Task: estimate the RPBE on r²SCAN+rVV10 geometries result for a shorted capacitor of wurtzite AlN (0001) between Ti-ended TiN(111) electrodes (8 cation planes thick, rock-salt TiN strained to fit the film, abrupt single-domain model, with 2/3 N added for each outermost cation at its top interface, polarized toward the top interface) (remark: the same calculation in HSE06 missed its lab check).
Answer: Schottky barrier for electrons ΦBn (P away from the contact) 1.85 eV, n-type Schottky barrier with polarisation pointing towards the interface 2.63 eV, hole barrier height for polarization directed away from the interface 2.51 eV and hole barrier Φh at the interface with positive bound polarization charge 1.73 eV

Q: What does LAK with a full core hole on r²SCAN geometries give for an O atom (of a hydroxyl; neighbours Ga at 1.86 Å (which has 4 O), Zn at 2.02 Å (4 O); H at 0.986 Å; 0.99 Å from the defect) at interstitial H (charge +1; as a hydroxyl; nearest metals Ga at 2.3 Å, Ga at 2.3 Å, Zn at 2.4 Å, Ga at 2.7 Å and Zn at 3.0 Å) in amorphous Ga-Zn mixed oxide with a molar Ga-to-Zn ratio of 1:1 (1 eV broadening, energies calibrated against the measured ZnO peak) (remark: not checked against measurements; a learned potential made the glass; includes a lasting rearrangement of the glass)?
A: The O K-edge absorption cross section at the 1st of 2 peaks is 1.24 Mb and the O K-edge absorption cross section at the 2nd of 2 peaks is 1.38 Mb.